TiNbCN (R3m) by DFT (PBE) => density of states within about 0.2 eV of the Fermi level 0.353 states/eV per atom, mean Fermi velocity 6.144 10⁵ m/s